r2SCAN+rVV10//rev-vdW-DF2 gives the bond-breaking step CH3CH2I* → C2H5* + iodine adatom on molybdenum (110) with a preadsorbed C6H6 density of 1.7 nm⁻² (1.75 nm² cell) (remark: the same calculation in rev-vdW-DF2 missed its lab check on clean surfaces' barriers; the clean surface's cell may differ in width; further bonds break past the saddle; the top lies below the separated reactants or products) an E_TS(covered) − E_TS(clean), both relative to the gas phase of -0.12 eV.
r2SCAN+rVV10 predicts that initially bare ZrN(100), after replacing 9.5 N per nm² by 3 F each (0.84 nm² cell) (remark: a rebuilt layer, which a real surface needn't reach; its electronic state is in doubt) has a work function (WF) of 5.21 eV and a ΔΦ relative to the unmodified surface of 2.92 eV.
binary-encounter-Bethe (BEB) theory on Hartree-Fock orbitals with an ωB97M-V threshold predicts that gaseous CrO2H(NMe2) (name: (dimethylamido)hydridodioxochromium) (remark: not checked against measurements; its ionization threshold is unsure) has a total electron-impact ionization cross section at the peak of 12.7 Å² and an electron energy at which the ionization cross section peaks of 90 eV.
HSE06 ΔSCF on r2SCAN+rVV10 geometries predicts that a surface Hf atom (bonded to 3 O and 3 F, and to O of the adsorbate; 2.7 Å below the adsorbate-free surface's top heavy atom) beside intact adsorbed H2O on amorphous HfO2 with 6.7 F per nm² (coverage 0.84 per nm²) (remark: its lab check passed, but had no case like this; one small patch, and a learned potential made the glass; the surface is metastable, as it has a lower form; its calibration, in a metal, may not carry over; a bond of the surface opens; less sure for a transition metal in a compound) has an E_B(Hf 4f7/2) (adsorbate-free surface E_vac = 0, calibrated to one experimental line) of 22.64 eV.